{"formula": "strontium copper oxide SrCu₂O₂", "sg": "I4₁/amd, No. 141", "case": "+1.6% uniaxial strain along [110]", "xc": "r²SCAN", "lattice constant a [angstrom]": 5.486, "length of lattice vector c [angstrom]": 9.760, "density ρ [g/cm3]": 5.579, "mean nearest-neighbour distance [angstrom]": 1.955, "shortest center-to-vertex distance in the O coordination polyhedron [angstrom]": 1.832, "d_max from O to its first coordination shell [angstrom]": 1.832, "experiment": "unstrained SrCu2O2 (I41/amd): a = 5.48 Å (single crystal, X-ray diffraction), density 5.51 g/cm³ (single crystal, direct density measurement)"}
{"formula": "W-Ru-Co compound WRuCo₂", "sg": "I-4m2, No. 119", "xc": "PET-OMat-S (machine-learned potential)", "remark": "without LO-TO splitting", "highest-frequency Γ mode without LO–TO splitting [cm-1]": 216}
{"formula": "beryllium copper gallium telluride BeCuGaTe₃", "sg": "Cm, No. 8", "xc": "PBEsol+D3(BJ)", "electron effective mass [m0]": 0.18}
{"formula": "K₂Al₂P₂S", "sg": "C2/m, No. 12", "xc": "r²SCAN", "remark": "without LO-TO splitting", "highest-frequency Γ mode without LO–TO splitting [cm-1]": 450}
{"formula": "Rh-Sn-Pb compound Rh₄Sn₃Pb₅", "sg": "P-43m, No. 215", "xc": "r²SCAN-L", "calculated E_gap [eV]": 0.00}
{"formula": "Mg-Au-Ag compound Mg₆AuAg", "sg": "I4/mmm, No. 139", "xc": "HISS+SOC", "calculated E_gap [eV]": 0.00}
{"formula": "Mg-Al compound MgAl₃", "sg": "Pm-3m, No. 221", "xc": "MACE-MPA-0 (machine-learned potential)", "atomic volume [A^3/atom]": 17.8}
{"formula": "magnesium molybdenum nickel carbide MgMoNi₂C", "sg": "P4/mmm, No. 123", "xc": "PET-OMat-S (machine-learned potential)", "lowest Γ-point phonon frequency excluding acoustic modes (imaginary reported as negative) [cm-1]": 90.79}
{"formula": "Mn-Pd-In compound MnPd₂In", "sg": "Fm-3m, No. 225", "case": "at 2.5 GPa", "xc": "HSE06", "density of states within about 0.2 eV of the Fermi energy [states/eV per atom]": 0.335, "spin polarization P close to the Fermi level [%]": -12.81, "max. atomic spin moment ms [μ_B]": 4.508, "experiment": "MnPd2In (cubic, Fm-3m) at ambient pressure: ordered moment 4.3 μB (for Mn, 4.2 K)"}
{"formula": "Al₂BNP₂", "sg": "Cm, No. 8", "xc": "PBEsol", "enthalpy of formation [eV atom⁻¹]": -0.60}
{"formula": "indium aluminum antimonide In₂AlSb₃", "sg": "P3m1, No. 156", "xc": "HSE06", "calculated smallest direct gap [eV]": 0.783}
{"formula": "Ga₅PSb₄", "sg": "R3m, No. 160", "xc": "LDA", "enthalpy of formation [eV atom⁻¹]": -0.16}
{"formula": "Hf-Pt-Rh compound Hf₄PtRh", "sg": "P4/mmm, No. 123", "xc": "RPA@r²SCAN", "enthalpy of formation [eV atom⁻¹]": -0.67}
{"formula": "Sr-Mg-Cd-Sn compound SrMgCdSn₂", "sg": "F222, No. 22", "xc": "MS-PBEl", "calculated E_gap [eV]": 0.00}
{"formula": "Ta-Ni-Al compound Ta₂NiAl₃", "sg": "P6₃/mmc, No. 194", "case": "at 5 GPa", "xc": "r²SCAN", "phonon-limited basal-plane resistivity at 300 K [uOhm cm]": 28.65, "c-axis electron-phonon resistivity at 300 K [uOhm cm]": 8.392, "λep": 0.136, "300 K electron mean free path [nm]": 14.95}
{"formula": "cesium cadmium bismuth bromide CsCdBiBr₆", "sg": "P312, No. 149", "xc": "SOGGA", "modulus of rigidity (Hill average) [GPa]": 4.08, "Young's modulus (Voigt–Reuss–Hill average) [GPa]": 11.01, "C11 [GPa]": 21.95, "C12 [GPa]": 12.37, "C13 [GPa]": 9.41}